DFT results

According to WC, LiGa3 (Pm-3m, #221) (with the lattice vectors of LuGa3) (remark: doubtful) has an average band velocity magnitude at EF of 11.21 10⁵ m/s.